α-cristobalite SiO2(101) with 4.9 single silanols per nm², band of the Si-O stretch of OH bonded to Hf and Si (one mode per cell) at the reacting site before the step O-Hf(OMe)3* → O-HfH(OMe)2* + H2C=O (earlier: Hf(OMe)4 monomer binds at O-H and loses OMe as MeOH), 1.6 nm² cell by rev-vdW-DF2 -> mean internuclear distance r of the bonds taking part in the stretch 1.679 Å
bare Si(111)-2×2 with adatoms, band of the antisymmetric Si-Cl stretch of Cl bonded to Si (one mode per cell) at the reacting site after the step SiH2Cl2(g) → SiHCl2* + H* (at an adatom and the nearest rest atom (bare Si and bare Si)), A_cell = 1.5 nm² by DFT (PBEsol) (remark: the product may have lower forms) -> mean internuclear distance r of the bonds taking part in the stretch 2.059 Å
a-Al2O3 terminated by OH at an areal density of 7.2 nm⁻², band of the Al-O stretch of OH bonded to Al (mixed with the bend of OH bonded to Al; the 2nd highest in wavenumber of 3 such; one mode per cell), A_cell = 1.1 nm² by DFT (PBEsol) (remark: one small patch, and a learned potential made the glass) -> mean internuclear distance r of the bonds taking part in the stretch 1.747 Å
hydroxylated monoclinic HfO2(001), with 7.6 bridging OH per nm², band of the O-H stretch of weakly hydrogen-bonded OH bonded to two Hf (the lower in wavenumber of 2 such; one mode per cell) at the reacting site after the step O-H* + (O)2HfCl2* → (O)3HfCl* + HCl (earlier: HfCl4 binds at O-H and loses Cl as HCl, then the grafted group loses Cl as HCl to another O-H; one surface proton had also moved), 1.1 nm² cell by rev-vdW-DF2 (remark: the product may have lower forms) -> mean internuclear distance r of the bonds taking part in the stretch 0.981 Å
a-InGaZnO4 terminated by OH at an areal density of 6.9 nm⁻², band of the Al-O stretch of O bonded to Al and two Zn (mixed with the skeletal bend at Zn bonded to four O; one mode per cell) at the reacting site before the step O-H* + O-AlCl2* → (O)2AlCl* + HCl (earlier: AlCl3 monomer binds at O-H and loses Cl as HCl), A_cell = 1.2 nm² by DFT (PBEsol) (remark: one small patch, and a learned potential made the glass; other bonds also changed, which the equation doesn't show) -> mean internuclear distance r of the bonds taking part in the stretch 1.738 Å
bare Co(0001) surface, band of the antisymmetric Mo-Cl stretch of Cl bonded to Co and Mo (one mode per cell) at the reacting site after the step MoCl5 → MoCl4* + Cl*, A_cell = 0.8 nm² by DFT (PBEsol) (remark: the product may have lower forms) -> mean internuclear distance r of the bonds taking part in the stretch 2.379 Å
β-Si3N4(0001) with 6.0 NH2 and 6.0 NH per nm², band of the antisymmetric N-H stretch of NH2 bonded to Hf (3 modes per cell) at the reacting site after the step N-HfCl(NH2)2* + NH3 → N-Hf(NH2)3* + HCl (earlier: HfCl4 binds at N-H and loses Cl as HCl, then NH3 replaces the grafted group's Cl with NH2, releasing HCl (twice)), 1.5 nm² cell by r2SCAN+rVV10 (remark: the product may have lower forms) -> mean internuclear distance r of the bonds taking part in the stretch 1.013 Å, axial component of the bond's Cartesian interatomic force constant 41.3 eV/Å²
clean (001) surface of Si0.75Ge0.25, 2×1-reconstructed, band of the antisymmetric As-H stretch of AsH2 bonded to Si (one mode per cell) at the reacting site after the step AsH3(g) → AsH2* + H* (at the two atoms of one dimer (bare Si and bare Si)), A_cell = 2.4 nm² by DFT (PBEsol) (remark: the product may have lower forms) -> mean internuclear distance r of the bonds taking part in the stretch 1.538 Å
bare Ru(0001) surface, band of the symmetric C-H stretch of CH2 bonded to C and three Ru (one mode per cell) at the reacting site before the step Et* → CH2=CH2* + H* (earlier: Et is adsorbed alone), A_cell = 1.0 nm² by DFT (PBEsol) -> mean internuclear distance r of the bonds taking part in the stretch 1.182 Å
bare Mo(110), band of the B-Cl stretch of Cl bonded to B and two Mo (mixed with the Mo-B stretch of B bonded to two Cl and three Mo; B-Cl stretch of Cl bonded to B and Mo; one mode per cell) at the reacting site after the step BCl3 → BCl2* + Cl*, 1.1 nm² cell by r2SCAN+rVV10 (remark: the product may have lower forms) -> mean internuclear distance r of the bonds taking part in the stretch 1.923 Å, axial component of the bond's Cartesian interatomic force constant 4.6 eV/Å², relative contribution of the named vibration to the band 40 %